Task: estimate the HSE06 ΔSCF on r2SCAN+rVV10 geometries result for a surface Si atom (bonded to 3 N, and to N of the adsorbate; 1.2 Å below the adsorbate-free surface's top heavy atom) beside reacted Zr(NMe2)4 (split into C6H18FN3Zr (with F from the slab, with no bond to the surface) and C2H6N (on Si)) on β-Si3N4(0001) with 6.0 F and 6.0 NH per nm² (coverage 0.67 × 10¹⁴ cm⁻²) (remark: its lab check passed, but had no case like this; other products may be lower).
Answer: Si 2p3/2 BE (vs. E_vac of the adsorbate-free surface, one-point calibration to experiment) 106.76 eV and Si 2p3/2 chemical shift referenced to the substrate's own Si 2p3/2 line -0.09 eV

Task: estimate the DFT-r2SCAN result for densified glassy SiO2 with a single Ir interstitial (charge state +1, ground-state site in each structural model, averaged over models) (remark: the glass is a bond-switching model).
Answer: Bader charge on the Ir atom 0.39 e and total magnetization 2 μB

Task: estimate the optB88-vdW//rev-vdW-DF2 result for the reaction RuH(PF3)2* → RuH(PF3)* + PF3* on Ru/Si-terminated CsCl-type RuSi(110) precovered with 12.3 Si per nm² (0.97 nm² cell) (remark: this method puts whole depositions too far uphill; the surface itself rearranges).
Answer: reaction energy with each species adsorbed separately 0.36 eV

Task: estimate the LC-ωPBE-D3(BJ)/SMD//B3LYP-D4 result for F⁻-induced Si–Ge bond scission in the SiGe model cluster Si(GeH3)(OH)2-GeH3 in water (no further explicit solvent waters, etchant at 1 M, associative pathway) (remark: this method missed its lab check; with so few waters the barrier may be far off; ωB97M-V's barriers for Ge and SiGe are far above those from measured etch rates).
Answer: activation free energy at 25 °C (largest rise from the reactants or any earlier minimum) 24.6 kJ/mol and log₁₀(k_TST/s⁻¹) per bond (25 °C, [etchant] = 1 M) 8.5

Task: estimate the LAK ΔSCF on r2SCAN geometries result for a Zn atom (neighbours O at 1.98, 1.98 and 1.99 Å; H at 1.67 Å; nearest metal Zn at 3.15 Å; 1.67 Å from the defect) at an O vacancy with one H 2.4 Å away (charge -1; as H on metal; the missing O was bonded to 1 In, 1 Ga and 2 Zn; the metals nearest to the vacant site are In at 1.7 Å, In at 1.9 Å, Ga at 2.5 Å, In at 2.5 Å and In at 3.4 Å) in a-InGaZnO (In:Ga:Zn = 3:2:1) (remark: not checked against measurements; a learned potential made the glass; it may ionize in a larger cell; metals trap two of the electrons, and in HSE06 such forms are almost never as stable as charge +1; without the cell's charged background, about 0.2 eV higher per unit of positive charge).
Answer: Zn 2p XPS binding energy shift vs. the mean over Zn atoms in the defect-free film -0.03 eV

Task: estimate the optB88-vdW//rev-vdW-DF2 result for CH3OH adsorbed on Ir(211) precovered with 1.6 (EtCp) per nm² (1.82 nm² cell) (remark: the same calculation in rev-vdW-DF2 missed its lab check on clean surfaces).
Answer: adsorbate binding energy (negative = attractive) -0.82 eV

Task: estimate the CCSD(T)//ωB97X-D3(BJ) result for the gas-phase ligand-exchange reaction NbH2Cl3 + BH3 → NbH3Cl2 + BH2Cl (remark: not checked against measurements).
Answer: ΔH_rxn at 298 K 29.8 kJ/mol

Task: estimate the r2SCAN+rVV10 result for bulk wurtzite (P63mc) ZnO (remark: not checked against measurements).
Answer: volume per cation 23.50 Å³

Task: estimate the DFT-r2SCAN result for an In atom (bonded to 5 O; to 6 O without the defect; 2.83 Å from the defect) at interstitial H (charge +1; as a hydroxyl; nearest metals In at 2.5 Å, In at 2.6 Å, In at 2.7 Å, In at 2.8 Å and In at 3.0 Å) in non-crystalline In2O3 (remark: such values missed their lab check, which had only other elements; a learned potential made the glass).
Answer: ¹¹⁵In quadrupole coupling C_Q (eQV_zz/h) -363 MHz and quadrupolar asymmetry parameter ηQ 0.22

Q: What does LAK on r2SCAN geometries give for an O atom (bonded to 4 Zn; 2.90 Å from the defect) at an O vacancy (charge +2; the missing O was bonded to 1 In, 1 Ga and 1 Zn; nearest metals Zn at 1.9 Å, In at 2.2 Å, Zn at 2.5 Å, Ga at 3.1 Å and Zn at 3.4 Å) in amorphous InGaZnO4 generated with a cooling rate of 270 K/ps (remark: such values missed their lab check; a learned potential made the glass; includes a lasting rearrangement of the glass)?
A: The nuclear quadrupole coupling constant C_Q of ¹⁷O is 2.31 MHz.

Q: What does DFT-PBEsol give for an isolated W adatom on Os(0001) (remark: the same calculation in r2SCAN+rVV10 missed its lab check on metal adatoms)?
A: The adatom adsorption energy, E_ads = E(slab+atom) − E(slab) − E(atom) is -7.780 eV.

Task: estimate the DFT-PBEsol result for the band of the O-H stretch of hydrogen-bonded OH bonded to two Hf (one mode per cell) at the reacting site before the step N-H* + SiMe3(NMe2) → N-SiMe3* + HNMe2 on aminated monoclinic HfO2(001) with 3.8 bridging NH2 and 3.8 bridging OH per square nanometre (cell area 1.1 nm²) (remark: not checked against measurements; rough, from few k-points).
Answer: IR band intensity per simulation cell (sum over both field directions parallel to the surface) 2600 km/mol

Q: What does DFT-r2SCAN give for vacancy-assisted Os migration in CuAl2 intermetallic (I4/mcm, no. 140) (replacing aluminum, with an aluminum-site vacancy as its partner) (remark: this method missed its lab check)?
A: The activation energy of diffusion at a fixed vacancy concentration is 1.04 eV.

Task: estimate the r2SCAN + Landauer transport result for Sn at the Σ5 (001) twist grain boundary in fcc Rh (substituting for Rh, 1.38 solute atoms per nm²) (remark: this method missed its lab check on pure metals' clean boundaries; may not be converged).
Answer: solute-induced increase in specific grain boundary resistance 0.075 fΩ m², specific resistance 0.473 fΩ m², electron reflection coefficient R (mean) 53.0 % and Landauer conductance per unit area 1.120 ×10¹⁵ S/m²

Task: estimate the PBEsol on r2SCAN geometries result for a Pt interstitial defect (Pt_i) in tantalum nitride (Ta4N3) (I4/mmm, no. 139) (ordered-vacancy NaCl-type structure) (remark: not checked against measurements).
Answer: heat of solution of Pt from bulk platinum 4.55 eV

Q: What does LAK on r2SCAN geometries give for an O atom (neighbours Ga at 1.96 Å (which has 4 O), Ga at 1.97 Å (4 O), In at 2.18 Å (5 O), In at 2.38 Å (6 O); 2.25 Å from the defect) at an O vacancy (charge +2; the missing O was bonded to 1 In and 2 Ga; nearest metals Ga at 2.1 Å, In at 2.3 Å, Ga at 3.1 Å, Ga at 3.5 Å and In at 3.6 Å) in amorphous ternary oxide containing indium and gallium in a mole ratio of 1 to 5 (remark: such values missed their lab check; a learned potential made the glass)?
A: The nuclear quadrupole coupling constant C_Q of ¹⁷O is 3.55 MHz and the quadrupolar asymmetry parameter ηQ is 0.74.

Task: estimate the r2SCAN+rVV10 result for a loss peak (mostly the symmetric C-H stretch of CH3 bonded to O) in the infrared difference spectrum (after less before, reacting groups only, field normal to the surface, 20 cm-1 line width) of the step OMe* → H2C=O* + H* (earlier: OMe is adsorbed alone) on clean (110) surface of molybdenum (cell area 1.1 nm²) (remark: not checked against measurements; the product may have lower forms).
Answer: IR int. loss (normalized per cell, height-matched single line) 18 km/mol

Q: What does r2SCAN molecular dynamics give for the recoil ejection of SiF from the surface of slab of Si(100)-(2×1) with the dimer atoms capped by one OH each along one side of the row and one H each along the other, and 0.8 OH per nm² subsequently exchanged for F (outward momentum normal to the surface imparted to the entire SiF moiety, attached via 3 Si–Si bonds with its Si lying 2.11 Å beneath the topmost atom, 1.18 nm² simulation cell, 0 K) (remark: this method missed its lab check on differences between elements' cohesive energies; a weaker kick sends it skimming sideways, and might free it in the end; the threshold for a recoil of one of its atoms alone could be quite different)?
A: The recoil ejection threshold is 8.47 eV and the threshold recoil energy normalized to the frozen-atom removal energy is 1.33.

Q: What does DFT-HSE06 give for Co at the Si position (CoSi) in beta-SiC (3C polytype, charge -2, spin 3/2, about Td symmetry, nucleus: Co with 4 C at 2.02 Å, part of the defect and with the most spin) (remark: transition-metal guests' couplings missed their lab check; the orbital term is left out, and may be large)?
A: The ⁵⁹Co Fermi contact coupling constant is -82.4 MHz and the ⁵⁹Co dipolar hyperfine term A_dip (A∥ = A_iso + 2A_dip) is 0.00 MHz.

Q: What does RPBE on r2SCAN geometries give for one impact of a neutral 25 eV F atom on bare Cu(111) slab (θ = 0°, trajectory passing 0.71 Å from one outermost Cu and 1.90 Å from a second outermost Cu, substrate at 0 K, snapshot at the projectile's peak force) (remark: not checked against measurements; one trajectory, not a mean)?
A: The potential energy referenced to the undisturbed surface and a distant projectile is 12.06 eV.

Task: estimate the ωB97M-V/SMD//B3LYP-D4 result for the aqueous cleavage of the W-O bond of WO2(OH)-OWO2OH (a cluster model of WO3) by F⁻ (4 further explicit waters, etchant at 1 mol/L, a path on which the metal first binds the new group) (remark: this method missed its lab check; includes the metal's uptake of water; the metal may hold too few waters; forms with a further bridge, which can be much lower, were left out).
Answer: electronic energy of the product complex relative to the isolated reactants -149.4 kJ/mol

Task: estimate the LC-ωPBE-D3(BJ)/SMD//B3LYP-D4 result for the wet chemical oxidation of the Ge-Si bond in SiGe (cluster model GeH2(OH)-SiH3) by aqueous H2SO5 (3 additional explicit water molecules, 1 M preassociated etchant, stepwise oxidation) (remark: this method missed its lab check; ωB97M-V's barriers for Ge and SiGe are far above those from measured etch rates).
Answer: activation free energy at 25 °C (largest rise from the reactants or any earlier minimum) 99.3 kJ/mol and log10 k (Eyring, per bond, k in s⁻¹, 25 °C, 1 M preassociated etchant) -4.6

Q: What does RPBE give for diffusion of O along the Σ11 (113)[1-10] symmetric tilt GB in fcc Au (remark: the same calculation in r2SCAN missed its lab check)?
A: The energy change on segregation from the lowest-energy site in bulk Au (negative if energetically favourable) is -0.20 eV.

Q: What does DFT-HSE06 give for interstitial H near the interface of SiO2 on Si(001) (model 2) (3.9 Å into the amorphous SiO2 from interface 1, bonded to 1 H at charge +1, bonded to 1 H at charge -1) (remark: one site in one model; its rebonding leaves an atom further out short of a bond; the defect moves or rebonds away from this site)?
A: The net magnetic moment (spin only) in charge state 0 is 1 μB, the H–H bond length, the shortest bond of the H atom, in charge state 0 is 0.745 Å, the Q(H) from IAO analysis, charge state 0 is 0.01 e and the maximum Hirshfeld spin moment on a single atom (Si), charge state 0 is 0.52 μB.

Q: What does BEEF-vdW on rescaled rev-vdW-DF2 geometries give for inward diffusive transport of carbon at the stepped (10-15)-oriented Ru surface (C coverage 1.0 atoms/nm², from the most stable surface site to the most stable subsurface site up to 2.15 Å deep) (remark: the same calculation in rev-vdW-DF2 missed its lab check; a lower route may have been missed)?
A: The overall activation energy (no ZPE) is 0.82 eV.

Task: estimate the HISS result for Bi on Hf's site in HfSiO4 (I41/amd) (net spin 0 μB at charge +1 and 1 μB at charge 0) (remark: such values missed their lab check).
Answer: structural relaxation energy of the q = +1 state from the atomic positions of the q = 0 state 1.14 eV, Huang–Rhys factor for lattice relaxation after the charge-state change 0 → +1, evaluated in charge state +1 18, effective phonon energy at charge +1, +1/0 configuration coordinate 55 meV, structural relaxation energy of the q = 0 state from the atomic positions of the q = +1 state 1.26 eV, Huang–Rhys factor for lattice relaxation after the charge-state change +1 → 0, evaluated in charge state 0 21 and effective phonon energy at charge 0, +1/0 configuration coordinate 54 meV

Q: What does DFT-HSE06 give for V_Al near the Si3N4/Al0.25Ga0.75N interface on the polar faces of Al0.25Ga0.75N (Al0.25Ga0.75N side of interface 1 (metal face (0001), against Si3N4), 5.8 Å deep, coordinated by 4 N) (remark: one site in one model; not converged with the cell's size; this method missed its lab check)?
A: The trap energy ET − Ev in Al0.25Ga0.75N band-edge reference, vertical transition -2 → -3 is 2.91 eV, the structural relaxation energy after vertical charging, q = -2 to q = -3 is 0.76 eV, the trap energy ET − Ev in Al0.25Ga0.75N band-edge reference, vertical transition -3 → -2 is 1.57 eV, the structural relaxation energy after vertical charging, q = -3 to q = -2 is 0.59 eV and the ΔQ (-2/-3) is 1.7 amu^½ Å.

Task: estimate the r2SCAN+rVV10 result for the reaction N(surface) + H2O(g) + 1/2 H2(g) → O(surface) + NH3(g) on initially pristine NbN (100), with 7.7 N per nm² replaced by O (0.78 nm² surface cell) (remark: not checked against measurements; a rebuilt layer, which a real surface needn't reach).
Answer: mean reaction energy between zero coverage and this coverage -0.47 eV and mean reaction energy between 5.2 nm⁻² and this coverage -0.44 eV

Q: What does PW6B95-D3(BJ)//ωB97X-D3(BJ) give for the gas-phase ligand-exchange reaction RhCl3 + In(CH3)3 → Rh(CH3)Cl2 + In(CH3)2Cl (remark: not checked against measurements; a ground state's spin is unsure)?
A: The ΔH_rxn at 298 K is -153.9 kJ/mol.

Task: estimate the DFT-r2SCAN result for interstitial Te (Te_i) in cadmium telluride (CdTe) (spin magnetic moments of 1 and 0 μB in charge states +1 and 0, respectively) (remark: such values missed their lab check).
Answer: structural relaxation energy of the q = +1 state from the atomic positions of the q = 0 state 0.20 eV, Huang–Rhys factor for lattice relaxation after the charge-state change 0 → +1, evaluated in charge state +1 39, effective phonon energy at charge +1, +1/0 configuration coordinate 4 meV, structural relaxation energy of the q = 0 state from the atomic positions of the q = +1 state 0.26 eV, Huang–Rhys factor for lattice relaxation after the charge-state change +1 → 0, evaluated in charge state 0 44 and effective phonon energy at charge 0, +1/0 configuration coordinate 5 meV

Q: What does DFT-r2SCAN give for the Cu-doped Σ19(331)[1-10] symmetric tilt GB of fcc Al (0.87 nm² per solute atom) (remark: not checked against measurements)?
A: The solute segregation energy at the fracture surface, lowest-energy site of both surfaces, relative to a substitutional site in bulk Al (negative means attraction to the surface) is -0.12 eV.

Task: estimate the HSE06 on r2SCAN geometries result for BAs (F-43m) with Ge on 1.56% of the B sites (5.7×10²⁰ cm⁻³) (periodic array of neutral dopants, at the undoped r2SCAN lattice, no spin-orbit coupling) (remark: this method missed its lab check).
Answer: height of the Fermi level above the valence band top 1.935 eV, optical effective mass of the conduction electrons 0.327 m₀ and unscreened plasma frequency 1.55 eV